{"formula": "Li interstitial in a-GeS2", "case": "electron chemical potential at midgap", "xc": "DD-PBE0 on r2SCAN geometries", "remark": "not checked against measurements; a learned potential made the glass; the cell was lower at charge 0, which isn't counted; the guest binds to a flaw of the glass in some cells", "minimum-energy charge state q [e]": 1}
{"formula": "interstitial Fe in organosilicate glass (SiCOH) with a CH3/Si ratio of 2/3", "case": "electron chemical potential at midgap", "xc": "DD-PBE0 on r2SCAN geometries", "remark": "not checked against measurements; the glass is a bond-switching model; a higher charge may be more stable", "minimum-energy charge state q [e]": 2}
{"formula": "amorphous SiOₓ (x = 1.5) containing one interstitial Rh atom", "case": "electron chemical potential at midgap", "xc": "DFT-r2SCAN", "remark": "not checked against measurements; the glass is a bond-switching model; no lower charge was tried", "minimum-energy charge state q [e]": 0.00}
{"formula": "Co interstitial in a-ZrSiO4", "case": "electron chemical potential at midgap", "xc": "DFT-r2SCAN", "remark": "not checked against measurements; a learned potential made the glass", "minimum-energy charge state q [e]": 2}
{"formula": "silver interstitial in hydrogenated silicon nitride glass (SiN:H), 20 at.% hydrogen", "case": "electron chemical potential at midgap", "xc": "HSE06 on r2SCAN geometries", "remark": "not checked against measurements; the glass is a bond-switching model; the guest binds to a flaw of the glass in some cells", "minimum-energy charge state q [e]": 1}
{"formula": "silicon", "sg": "Fd-3m", "case": "interstitial Ar at the perfect screw dislocation, Burgers vector 1/2⟨110⟩, line along ⟨110⟩, core structure: glide set, reconstructed with a double period, one defect per 15.4 Å of line", "xc": "HSE06 on r2SCAN geometries", "remark": "not checked against measurements", "ground-state charge of the core-segregated defect with EF at the middle of the band gap [e]": 0.00, "most stable charge state in the bulk with the Fermi level at mid-gap [e]": 0.00, "+2/+1 charge-state transition energy in the bulk crystal, away from the dislocation, referenced to the bulk valence band edge [eV]": 0.14, "+1/0 charge-state transition energy in the bulk crystal, away from the dislocation, referenced to the bulk valence band edge [eV]": 0.29}